Calculated properties

HfZrNbTe6 (P3m1) was studied in r²SCAN+rVV10, where its V/N equals 29.5 A^3/atom. Within GGA-PBEsol, AcSBr (P4/nmm) (+2.4% uniaxial strain along [001]) is found to have a min. optical phonon freq. at Γ (imag. as negative) of 60.70 1/cm, an ε$_∞$ (isotropic average) of 4.978, an isotropically averaged refractive index n(λ → ∞) of 2.231 and an optical birefringence (extraordinary minus ordinary) of -0.088. PdAu$_2$AgIn (P3m1) was studied in r²SCAN+rVV10, where its ΔE$_f$ equals -0.14 eV atom⁻¹. Within MACE-MPA-0 (machine-learned potential), Y3Pt2Zn (P4/mmm) (on the lattice of Y3Co2Zn) is found to have a min. optical phonon freq. at Γ (imag. as negative) of 59.21 1/cm. Within GGA-PBEsol, Ga$_4$PAsSb$_2$ (R3m) (at 4.5 GPa) is found to have a mean density of states in a window of roughly ±0.2 eV centred on E$_F$ of 0.030 states/eV per atom. Within SevenNet-0+D3(BJ) (machine-learned potential), CaMgS$_2$ (Cmcm) is found to have a ΔE$_f$ of -1.85 eV atom⁻¹. Ti$_2$CuPd$_5$ (I4/mmm) (-3.6% biaxial strain in the (001) plane, other dimensions held) was studied in r²SCAN, where its min. optical phonon freq. at Γ (imag. as negative) equals 94.22 1/cm. La$_3$Zn$_2$ (I4/mmm) was studied in HISS, where its mean density of states in a window of roughly ±0.4 eV centred on E$_F$ equals 0.765 states/eV per atom. Hf$_4$CN (Cmmm) was studied in HSE (remark: without LO-TO splitting), where its ω$_{max}$(Γ) equals 649 1/cm. Within HSE, hexagonal MnCoGe (P63/mmc) (+2.4% biaxial strain in the (10-10) plane) is found to have a calculated band gap of 0.00 eV. Hf$_2$Ru (P4/mmm) (on the lattice of Ta2Ru) was studied in HSE (remark: without LO-TO splitting), where its ω$_{max}$(Γ) equals 248 1/cm. YScAs$_2$ (R$\bar{3}$m) (on the lattice of YScSb2) was studied in WC, where its mean density of states in a window of roughly ±0.2 eV centred on E$_F$ equals 0.121 states/eV per atom. Within r²SCAN+SOC, CsRbLiAlH$_6$ (P3m1) is found to have a V/N of 15.5 A^3/atom. Within r²SCAN, Ga2NSb (Pmc21) (at 8 GPa) is found to have a min. optical phonon freq. at Γ (imag. as negative) of 24.51 1/cm. Within LDA, TiSn$_3$Te$_4$S$_4$ (P2/m) (remark: doubtful: it includes the strain energy of another functional's geometry) is found to have a ΔE$_f$ of -0.40 eV atom⁻¹. Within SevenNet-0+D3(BJ) (machine-learned potential), InAl3Ga3P4Sb3 (Cm) (+3% biaxial strain in the (001) plane) is found to have an energy difference ΔE with respect to the unstrained lattice of 10.96 meV atom⁻¹ and an average in-plane stress (tensile positive) of 2.381 GPa. Cs$_4$SiGeS$_6$ (Cm) (at 8 GPa) was studied in GGA-PBEsol, where its V/N equals 25.1 A^3/atom. Within r²SCAN+SOC, TiCu2 (Cmcm) is found to have a V/N of 13.1 A^3/atom. Ca$_2$Mg$_4$Te$_3$S$_3$ (C2/m) was studied in GGA-PBEsol, where its V/N equals 23.6 A^3/atom. ZnCd$_2$Al$_3$Bi$_3$Te$_3$ (Cm) was studied in SevenNet-0 (machine-learned potential), where its ΔE$_f$ equals -0.20 eV atom⁻¹. Rb$_6$Te$_2$SeS (P3) was studied in DD-RSH-CAM, where its calculated lowest direct bandgap equals 3.828 eV. Within r²SCAN+SOC, CrC$_2$ (P6/mmm) (remark: not the ground state) is found to have a mean density of states in a window of roughly ±0.2 eV centred on E$_F$ of 0.353 states/eV per atom, a max. atomic spin moment m$_s$ of 2.463 μB and a maximum absolute local orbital moment of 0.006 μB. LaPdAs (I4$_1$md) was studied in SevenNet-l3i5 (machine-learned potential), where its min. optical phonon freq. at Γ (imag. as negative) equals 32.33 1/cm. Within r²SCAN, RaSr$_2$Se$_3$ (P$\bar{3}$m1) (+2% biaxial strain in the (11-20) plane) is found to have a strain perpendicular to the (11$\bar{2}$0) plane of -1.327 %.